When the gas-phase proton-transfer reaction Nb(CH3O)5 + HCl → Nb(CH3O)4Cl + CH3OH is calculated with ωB97X-D3(BJ), the length of the reacting Nb–O bond in the first reactant is 1.90 Å, the first-reactant Mayer bond order for the Nb–O bond that undergoes reaction is 0.96, the Nb Hirshfeld charge (first reactant) is 1.00 e, the reacting H-Cl bond distance in reactant 2 is 1.28 Å and the Mayer bond order of the reacting H-Cl bond in the second reactant is 0.99.